* amorphous InGaZnO4 of low density (5.24 g/cm³), Zn atom (bonded to 5 O; to 4 O without the defect; 2.76 Å from the defect) at an O vacancy (charge +2; the missing O was bonded to 1 In, 1 Ga and 1 Zn; nearest metals In at 1.8 Å, Zn at 2.1 Å, Ga at 2.5 Å, Zn at 2.8 Å and Zn at 3.1 Å): DFT-r2SCAN (remark: not checked against measurements; a learned potential made the glass; includes a lasting rearrangement of the glass; without the cell's charged background, about 0.2 eV higher per unit of positive charge; with the core hole its sign may differ) initial-state Zn 1s binding energy relative to the average for zinc in the defect-free film 0.28 eV, change in the atom's initial-state Zn 1s binding energy on introducing the defect 0.34 eV